Computed values

formula & theory & remark & h_Ca above the outer atomic plane (q = +1) [Å] & Bader charge of Ca for the defect in charge state +1 [e] \\
\hline
Ca adatom on a freestanding 2H-WS$_2$ monolayer & HSE & such sites, shapes and spins missed their lab check & 2.13 & 1.20 \\